## TiTaC (space group R3m), neutral Ti vacancy (site 1 of 2), 24-atom cell
r²SCAN results
DOS near E_F (about ±0.4 eV): 0.504 states/eV per atom

## monoclinic ferrous niobate (FeNb2O6) (space group No. 12), (010) facet, thickness t = 3.7 Å
HSE results
γ_surf: 0.7 J m-2

## orthorhombic Pt2B (space group No. 70)
rVV10 results
remark: doubtful: it includes the strain energy of another functional's geometry
formation energy per atom: -0.2 eV per atom

## orthorhombic InGa3Se4 (space group No. 25), Sb_Se center (site 2 of 4), substitution level 1/16
r²SCAN+D3(BJ) results
energy of substitution: 2.3 eV

## monoclinic dimagnesium tricarbide (Mg2C3) (space group No. 12), (100) facet, thickness t = 9.3 Å
LDA results
electron affinity χ: 3.6 eV

## triclinic PdFe4Ni2 (space group No. 2)
HISS results
calculated E_gap: 0.0 eV

## trigonal B6N3P2As (space group No. 156)
HSE results
DOS near E_F (about ±0.4 eV): 0.013 states/eV per atom

## monoclinic Pb3Sn2SeTe4 (space group No. 8), P_Te center (site 2 of 4), substitution level 1/12
HSE results
remark: doubtful: it includes the strain energy of another functional's geometry
energy of substitution: 1.5 eV

## tetragonal SrNiSn2Ge (space group No. 107), neutral V_Ge center, supercell size: 25 atoms, reference: pure elements
LDA results
remark: doubtful: it includes the strain energy of another functional's geometry
formation energy E_f: 1.5 eV

## monoclinic Sc2Pt2Ga3Al(010) (space group No. 8), thickness t = 6.3 Å
r²SCAN+SOC results
DOS near E_F (about ±0.2 eV): 0.646 states/eV per atom

## tetragonal K2NaCdF6 (space group No. 87), Hg_Cd center, substitution level 1/4
HSE results
DOS near E_F (about ±0.4 eV): 0.499 states/eV per atom

## tetragonal TiNbSi2As2 (space group No. 99), neutral Nb_Ti center, 24 atoms per supercell
r²SCAN results
DOS near E_F (about ±0.4 eV): 0.270 states/eV per atom

## rhombohedral Pb4CdS3Se2 (space group No. 160)
EV93 results
remark: doubtful
electron effective mass: 0.20 m0

## orthorhombic SrCo2Ga5 (space group No. 71)
GGA-PBEsol results
θ_D from the mean sound velocity: 320.6 K

## tetragonal TaNb14Sn (space group No. 123), neutral V_Nb center (site 2 of 5), supercell size: 32 atoms, reference: pure elements
vdW-DF2 results
remark: doubtful: it includes the strain energy of another functional's geometry
formation energy E_f: 1.4 eV

## hexagonal NbMoS2Se2 (space group No. 187), neutral Se_Mo center, 24 atoms per supercell
r²SCAN results
DOS near E_F (about ±0.4 eV): 0.523 states/eV per atom

## Ta6V7 (space group R-3m)
GGA-PBEsol results
atomic volume: 15 A^3/atom

## matlockite-type terbium oxide chloride(100), thickness t = 5.8 Å
r²SCAN results
remark: doubtful: the cell isn't fully relaxed
electron affinity χ: 3.6 eV

## tetragonal Nb2MoRu9 (space group No. 123), neutral Ru_Nb center, supercell size: 48 atoms, reference: pure elements
BEEF-vdW results
remark: doubtful: it includes the strain energy of another functional's geometry
formation energy E_f: 0.9 eV

## hexagonal TaPd3(10-10) (space group No. 194), thickness t = 14.2 Å
HSE03 results
DOS near E_F (about ±0.2 eV): 0.465 states/eV per atom

## rhombohedral LiLa2FeO6 (space group No. 148), W_Fe center, substitution level 1/4
BLYP+U results
remark: not the ground state
cell spin magnetic moment: 9.999 μ_B
largest local spin magnetic moment μ_spin: 3.117 μ_B

## orthorhombic Cs2Li2HfSe4 (space group No. 21), neutral Li_Hf center, 36 atoms per supercell
BLYP results
remark: doubtful: the moment doesn't fit the electron count, so bands are partly filled on this k-mesh
calculated largest energy gap near the Fermi level: 2.487 eV
calculated HOMO-LUMO gap: 0.000 eV

## monoclinic Pb3SnSSe3(010) (space group No. 8), thickness t = 8.5 Å
HSE12+SOC results
remark: doubtful: it includes the strain energy of another functional's geometry
γ_surf: 0.2 J m-2

## hexagonal LaZnAsN(11-20) (space group No. 186), thickness t = 6.0 Å
HSE results
DOS near E_F (about ±0.2 eV): 0.743 states/eV per atom